Calculated properties

At the r2SCAN+rVV10 level, a 6-atom Bi cluster on hydroxylated monoclinic HfO2(-111), with 2.3 terminal OH and 2.3 bridging OH per nm² (lowest form found, unreacted with the surface) (remark: this method missed its lab check) shows an island binding energy per atom with respect to well-separated adatoms (> 0 if bound) of 1.47 eV, a binding energy of one atom to the rest of the adsorbed cluster, relative to an isolated adatom (positive if bound) of 1.74 eV, a per-atom atomisation energy of the adsorbed cluster into gas-phase atoms, leaving the clean slab of 2.14 eV, a fragmentation energy into adsorbed clusters of 4 and 2 atoms of 0.66 eV and a fragmentation energy into adsorbed clusters of 3 and 3 atoms of 1.55 eV.
At the r2SCAN on PBEsol geometries level, Ni randomly substituted for Ru in Ru (ruthenium metal) in P63/mmc, No. 194 (3.1 per 100 lattice sites) shows an approximate Ru share of the projected DOS at the Fermi level of 96 % and an approximate Ni share of the projected DOS at the Fermi level of 4 %.
According to r²SCAN, an O atom (bonded to 1 In and 2 Zn; 3.01 Å from the defect) at an O vacancy (charge 0; the missing O was bonded to 1 In, 1 Ga and 2 Zn; nearest metals Ga at 1.6 Å, Zn at 1.7 Å, In at 2.1 Å, Zn at 2.6 Å and Ga at 3.3 Å) in amorphous In-Ga-Zn oxide (In:Ga:Zn = 1:1:4) (remark: such values missed their lab check; a learned potential made the glass) has a ¹⁷O C_Q of 5.57 MHz and a quadrupole asymmetry parameter η of 0.60.
According to PBEsol ΔSCF on r2SCAN geometries, the Zn_Al–C_O center in sapphire (aluminium oxide) (charge +1, atom: Zn with 5 O at 1.86 to 2.32 Å and 1 C at 2.01 Å, part of the defect) (remark: such values missed their lab check, which had only other elements) has a Zn 2p core-level binding energy shift relative to substitutional Zn on the Al site in charge state -1 of 1.21 eV.
At the GGA-PBEsol level, Ni at a Σ = 5 (001) twist boundary in bcc Mo (one solute atom per 0.99 nm²) (remark: only its sign in r2SCAN was checked against measurements) shows a Rice-Wang change in work of separation per solute atom, solute left in its as-cleaved position (negative if embrittling) of -0.10 eV.
According to r2SCAN+rVV10, a single W adatom on Ta(110) with Ge in a quarter of its top layer (remark: not checked against measurements; the adatom is metastable, as it's lower once it enters or rearranges the surface; it may sink or react before it hops; a lower route may have been missed; probably depends on the cell's size; the clean slab's structure differs between functionals; the added element's arrangement is assumed) has a lowest-barrier direction's hop activation energy of 1.725 eV.
At the RPBE on rescaled r2SCAN geometries level, an unsupported (010) film with a thickness of 0.93 nm, made of RhSi (rhodium monosilicide) in Pnma, No. 62 (6 atomic layers) shows a N(EF) of 0.395 states/(eV atom).
According to PBEsol ΔSCF on r2SCAN+rVV10 geometries, an O atom (in C5H3F6O2; bonded to H and C; donating an H bond to O) of reacted hexafluoroacetylacetone (enol) (turned into C5H3F6O2 (with H from the slab, on Si)) on hydrogen-terminated silicon (110) with one hydrogen atom on each outermost silicon atom (coverage 0.80 per nm²) (remark: its lab check passed, but had no case like this; other products may be lower) has an O 1s binding energy (referenced to the vacuum level of the adsorbate-free surface, calibrated to one measured line) of 538.36 eV.
At the level of a mean-field microkinetic model on rev-vdW-DF2 (worse than guessing on published processes), Rh thermal ALD process [RhCl(PF3)2]2/HCOOH on Rh(111) (doses: 10 Pa for 2 s then 100 Pa for 10 s, with 5 s purges) (remark: this model missed its lab check; unlimited, CVD-like growth from an endless supply of gas, with solid Rh2P favoured) shows a net Rh GPC at 400 °C of 2.0 atoms/nm².
At the r2SCAN ΔSCF on r2SCAN+rVV10 geometries level, an O atom (in C2H3O; bonded to C, and to 3 Ta of the surface) of reacted acetic acid (split into C2H3O (on Ta), O (on Ta) and H (on Ta)) on bare θ-TaN(0001), ending in Ta (coverage 1.12 per nm²) (remark: not checked against measurements; the surface is metastable, as it has a lower form; other products may be lower) shows an O 1s binding energy shift relative to O bonded to C in gas-phase AcOH (work function of the adsorbate-free surface added) of -0.78 eV, an O 1s BE shift, initial-state part (adsorbate-free surface WF added, reference: O bonded to C in gas-phase AcOH) of 3.46 eV and an electronic relaxation part of the work-function-corrected oxygen 1s XPS shift vs. O attached to C in AcOH vapour (Φ of the adsorbate-free surface added) of -4.24 eV.
At the r²SCAN level, an O atom (bonded to 4 In; 2.60 Å from the defect) at interstitial H (charge -1; as H on metal; nearest metals Zn at 1.7 Å, In at 1.9 Å, Zn at 2.6 Å, In at 3.2 Å and In at 3.3 Å) in amorphous In-Ga-Zn oxide (In:Ga:Zn = 5:1:3) (remark: not checked against measurements; a learned potential made the glass; usually not the lowest form at this charge; includes a lasting rearrangement of the glass; without the cell's charged background, about 0.2 eV higher per unit of positive charge; with the core hole its sign may differ) shows an initial-state chemical shift of the O 1s binding energy from its mean in the defect-free film of 0.05 eV and an O 1s BE shift (initial state only, same atom, defective minus pristine) of -0.09 eV.
At the BEEF-vdW on rev-vdW-DF2 geometries level, an ordered monolayer of the thiol C8H18S (R-SH → RS* + ½ H2, R = octyl) on unmodified NiAl (110) surface (remark: this kind of calculation missed its lab check) shows a preferred areal density based on per-molecule energy (3.46 versus 4.33) of 3.46 molecules/nm².
According to r2SCAN+rVV10, the etch step (*Ge)3Ge(OH) + H2O(g) → (*Ge)2Ge(OH)2 + *GeH (H2O breaking the Ge-Ge back bond) on slab of Ge(111) whose top-layer atoms are each capped with one H (1.25 nm² cell) (remark: this method missed its lab check on barriers) has an activation barrier relative to the adsorbed reactants of 2.07 eV, a barrier height relative to the separated reactants of 1.67 eV and a reverse activation barrier of 1.07 eV.
At the RPBE//r2SCAN+rVV10 level, the reaction In(N2H4)2* + 3 F* → In vacancy + InF3(N2H4)2(g) at a top In atom (originally bonded to 3 O and 3 F) on fluorinated bixbyite In2O3(111), with 3.4 F per nm² (1.78 nm² cell) (remark: not checked against measurements; a state may be metastable) shows an E_des of the etch product of 0.57 eV.
At the transition-state theory with Eckart tunneling on ωB97M-V//ωB97X-D3(BJ) level, the reaction of Hf(CH3O)3(NH2) with NH3 to form Hf(CH3O)2(NH2)2 and CH3OH in the gas phase (remark: this method missed its lab check on rates) shows a log10 rate constant (cm3 molecule-1 s-1, 100 °C, high-P limit) of -18.9, a log10 rate constant (cm3 molecule-1 s-1, 200 °C, high-P limit) of -17.6, a log10 rate constant (cm3 molecule-1 s-1, 300 °C, high-P limit) of -16.9 and a log10 rate constant (cm3 molecule-1 s-1, 400 °C, high-P limit) of -16.4.
At the PBE0-D3(BJ)/SMD//B3LYP-D4 level, the aqueous Si(OSiH3)2(OCH3)-OSiH3 + H3PO4 reaction (Si–O cleavage, SiO2 cluster model) (3 further explicit waters, etchant at 1 mol/L, associative path) (remark: this method missed its lab check) shows a Gibbs energy ΔG of the post-reactive complex relative to the reactants at infinite separation (25 °C) of 22.6 kJ/mol.
According to rev-vdW-DF2, Mo((CH3)3CN)2(N(CH3)2) adsorbed on Si-terminated Mo5Si3(110) has a shortest adsorbate-to-substrate Mo–Si bond distance of 2.44 Å, a shortest Mo_ads–Mo_surf distance of 3.03 Å, a shortest adsorbate-to-substrate N–Mo bond distance of 2.10 Å, a shortest adsorbate-to-substrate N–Si bond distance of 1.88 Å, a longest intra-adsorbate C-C bond length of 1.54 Å and a longest intra-adsorbate Mo-N bond length of 2.35 Å.
At the HSE06 (relaxed in HSE06) level, F interstitial in an amorphous Ga-Zn mixed oxide (Ga:Zn = 2:1 by moles of metal) (Fermi level at the conduction band minimum, against ½F2) (remark: a learned potential made the glass; not checked against measurements) shows a formation energy spread (1σ) over sites at charge -1 of 0.32 eV.
At the r2SCAN+rVV10 level, ML α-In2Se3 (at +4% biaxial strain, in a form with sixfold metals and the middle anion off-centre, on the polar form's lattice) (remark: not checked against measurements) shows an energy relative to the polar phase of 102.82 meV per 5-atom cell.
At the ωB97M-V without VV10//ωB97X-D3(BJ) level, gaseous AsMe2(SiMe3) (name: dimethyl(trimethylsilyl)arsine) (remark: not checked against measurements) shows an orientationally averaged static electronic polarizability of 18.6 Å3.
At the RPBE//r2SCAN+rVV10 level, the etch reaction CoO(s) + 2 HCl(g) + CO(g) → CoCl2(CO)(g) + H2O(g) of bulk CoO in Fm-3m (remark: only r2SCAN+rVV10 has a lab check's verdict; another spin state is close in energy) shows an overall ΔE per removed atom of -1.30 eV.
According to RPBE on r2SCAN geometries, the Fe_Hf defect in HfC (hafnium monocarbide) in Fm-3m, No. 225 (remark: not checked against measurements) has a Fe impurity formation energy, referenced to bulk Fe and bulk Hf of 4.74 eV.
At the harmonic transition-state theory on rev-vdW-DF2 level, the reaction cyclo[C(CH3)(SiCl)CHCHCHCH]* → (MeCp)* + SiCl* on Si-terminated ZrSi2(021) (axes c < a < b) (remark: this method missed its lab check on barriers) shows a log10 k_fwd (s⁻¹) at 200 °C of 10.9, a log10 k_fwd (s⁻¹) at 300 °C of 11.3, a log10 k_fwd (s⁻¹) at 400 °C of 11.6 and a log10(k_rev/s⁻¹) at 300 °C, per site at unit coverages of 3.4.
At the HSE06 level, the Ti_Zr–N_O center in monoclinic zirconium oxide (charge 0, spin 1/2, on the O site with 3 Zr at a mean 2.09 Å, about C1 symmetry, nucleus: Zr with 6 O at 2.03 to 2.28 Å and 1 N at 2.24 Å, 2.24 Å from the atom with the most spin) (remark: hardly checked against measurements for such a metal; this charge is never the stable one; the isotropic part is numerically unsure by about 3 MHz; the isotropic part lacks core polarization) shows an isotropic ⁹¹Zr HFCC of 8.77 MHz.
According to LDA, cation–anion codoped Pca2₁ ZrO2 (V on 3.12% of cation sites, N on 1.56% of anion sites) (stress-free, one quasi-random Zr31VO63N cell) (remark: not checked against measurements) has a Hill-averaged bulk modulus of 183 GPa and a shear modulus (Voigt–Reuss–Hill average) of 100 GPa.
According to TASK on r2SCAN geometries, R3m-structured InGaZnO4 with 4.9×10²⁰ Ge atoms per cubic centimeter in place of 4% of its Zn atoms (crystal with Ga and Zn in separate layers, periodic array of neutral dopants, at the undoped r2SCAN lattice, no spin-orbit coupling) (remark: the same calculation in HSE06 missed its lab check) has a calculated shift in band-gap energy when the undoped host is given as many electrons, balanced by a uniform positive background charge of -0.027 eV, an upward shift of the absorption onset energy (pristine host, same electron density, uniform neutralising background) of 1.041 eV, an electron optical effective mass (undoped host, same electron concentration, jellium background) of 0.417 m_0 and an unscreened plasma energy ħω_p of the undoped host at the same electron density in jellium of 1.80 eV.
According to LC-ωPBE-D3(BJ)/SMD//B3LYP-D4, the aqueous SiF3-Ge(SiH3)3 + F⁻ reaction (Si–Ge cleavage, SiGe cluster model) (3 further explicit waters, etchant at 1 mol/L, associative path) (remark: this method missed its lab check; in ωB97M-V/SMD it lies below a neighboring minimum, so is no barrier from that side) has a G(TS4) − G(separated reactants) for H transfer at 25 °C of 4.1 kJ/mol.
At the r2SCAN with semicore states level, an In atom (bonded to 6 O at 2.05 to 2.34 Å) in amorphous indium gallium oxide with an atomic In:Ga ratio of 3:1 (defect-free, quenched sample 6) (remark: such values missed their lab check, which had only other elements; a learned potential made the glass) shows a ¹¹⁵In NMR quadrupolar coupling parameter C_Q of -272 MHz.
At the TASK on r2SCAN+rVV10 geometries level, tetragonal (P4mm) BaTiO3(001) sandwiched between short-circuited Pt(001) electrodes (17 cation planes thick, ending in BaO, fcc Pt strained to fit the film, abrupt single-domain model, with Pb in place of all the outermost cations at its top interface, polarized toward the top interface) (remark: the same calculation in HSE06 missed its lab check) shows an electron barrier Φe at the interface with negative bound polarization charge of 0.83 eV, an EC − EF at the interface that the polarisation points towards of 0.81 eV, a hole barrier height for polarization directed away from the interface of 1.80 eV and a hole barrier Φh at the interface with positive bound polarization charge of 1.82 eV.
At the HSE06 ΔSCF on r2SCAN+rVV10 geometries level, a Ta atom (in Cl3Ta; bonded to 3 Cl, and to 3 O of the surface) of the adsorbed product of the step O-H* + O-TaCl4* → (O)2TaCl3* + HCl (earlier: TaCl5 binds at O-H and loses Cl as HCl) on amorphous Ta2O5 bearing 4.7 OH groups per square nanometer (coverage 0.79 per nm²) (remark: its lab check passed, but had no case like this; one small patch, and a learned potential made the glass; the surface is metastable, as it has a lower form; the product may have lower forms; less sure for a transition metal in a compound) shows a Ta 4f7/2 binding energy shift relative to the substrate peak of -0.49 eV.
According to r2SCAN ΔSCF on r2SCAN+rVV10 geometries, a surface Al atom (bonded to 3 N, and to Cl of the adsorbate; level with the adsorbate-free surface's top heavy atom; Al-N 1.78 to 1.90 Å, Al-adsorbate Cl 2.29 Å; one of 2 alike) beside intact adsorbed TaCl5 on clean AlN(10-10) slab (coverage 1.08 per nm²) (remark: its lab check passed, but had no case like this; partly dissociated, with a bond stretched by over 18%; its calibration, in a metal, may not carry over; at best metastable, as a reacted form is lower) has an Al 2p3/2 binding energy (referenced to the vacuum level of the adsorbate-free surface, calibrated to one measured line) of 77.90 eV.
At the PW6B95-D3(BJ)//ωB97X-D3(BJ) level, the gas-phase protolysis Ru(Me-amd)2(CO)2 + HCl → Ru(Me-amd)Cl(CO)2 + HMe-amd (HMe-amd: N,N'-dimethylacetamidine, Me-amd: N,N'-dimethylacetamidinate) (remark: the same calculation in ωB97M-V missed its lab check on activation energies; DFT didn't confirm the whole path) shows a relative enthalpy ΔH of the singlet TS in step 2 of 2 at 298 K (separated reactants as zero) of -15.6 kJ/mol.